According to harmonic transition-state theory on rev-vdW-DF2, the ethylcyclopentadienyl-splitting step Al(CH3CH(CH2)CH3)2(EtCp)* → Al(CH3CH(CH2)CH3)2* + (EtCp)* on the Al-terminated RuAl(100) surface (remark: this method missed its lab check on barriers; an adsorbate's ring lies on the surface, and has nearly left its metal; no saddle, and the path may rise further) has a lg(k_fwd/s⁻¹) at 200 °C of 11.5, a lg(k_fwd/s⁻¹) at 300 °C of 11.6 and a lg(k_fwd/s⁻¹) at 400 °C of 11.7.
According to ωB97M-V//r2SCAN+rVV10, the etch step *ZnCl + HCl(g) → *ZnCl-Cl + H (on 1 S) (HCl splitting its H-Cl bond; once the site has reacted with 1 HCl) on bare zinc-blende ZnS(110) (A = 1.22 nm² per surface cell) (remark: not checked against measurements) has an energy of adsorption before the reaction step (negative if bound) of -0.54 eV and a reaction energy ΔEr from the isolated reactants to the product of -0.30 eV.
At the DFT-r2SCAN level, an unsupported 2.95-nm-thick nanosheet with (001) faces, made of As1 Nb1 [I41md, tetragonal] (thickness: 20 atomic layers, faces: nonequivalent, top termination: Nb, top-face adsorbate: O (ordered, 8.3 atoms/nm²), T: 300 K, current: in-plane <100> axis of lower conductance, projection: atomic spheres) shows a ballistic conductance projected onto layer 18 from the top (As), normalised to the total of 1.7 %, a ballistic conductance projected onto layer 19 from the top (Nb), normalised to the total of 10.3 % and a ballistic conductance projected onto layer 20 from the top (As), normalised to the total of 9.4 %.
According to DFT-PBEsol, non-crystalline Co65Ta35 (melt-and-quench model, FM starting guess for the moments) (remark: from only two cells; a learned potential made the glass) has an electronic density of states at the Fermi energy of 1.0 states/(eV atom).